crystal  space group  functional  volume [Å³/atom]
rhombohedral AcHfN2  R-3m, rhombohedral  r²SCAN  15.2